Computed values

HfNbO4 in Cmmm | r2SCAN | spin-orbit-corrected cohesive energy E_coh 7.15 eV/atom
Hf2ON2 in P1 | r2SCAN | spin-orbit-corrected cohesive energy E_coh 7.36 eV/atom